crystal & symmetry & system & theory & remark & result \\
\hline
CuBeSe2 & I-42d & - & GGA-PBEsol & - & volume 18 Å³ per atom \\
monoclinic C$_{14}$H$_{24}$CoN$_2$O$_{15}$As$_4$ & C2/c, #15 & on the lattice of C14H24CoN2O15P4 & HSE & doubtful: the run may have ended in a false, metastable or unconverged electronic or spin state & net moment 0.0 μB per atom \\
monoclinic Co$_2$MnPt$_8$ & C2/m, #12 & -3% biaxial strain in the (100) plane, other dimensions held & GGA-PBEsol & - & net moment 0.8 μB per atom \\
cubic NiReSn & P$\bar{4}$3m, #215 & at 20 GPa & GGA-PBEsol & - & density of states within about 0.4 eV of the Fermi level 0.874 states/eV per atom; largest spin moment on one atom 0.000 μB \\
trigonal Al$_2$AsIn$_4$P$_5$ & P3m1, #156 & - & r²SCAN & - & volume 24 Å³ per atom \\
tetragonal Fe$_4$IrRhSi$_2$ & P$\bar{4}$m2, #115 & - & HSE & - & energy of formation -0.5 eV per atom \\
rhombohedral Co$_4$FeGa$_3$ & R$\bar{3}$m, #166 & - & r²SCAN & - & net moment 0.8 μB per atom \\
Cu2In2Te3S & C2 & +2.4% uniaxial strain along [001] & HSEsol & - & calculated band gap 0.9 eV \\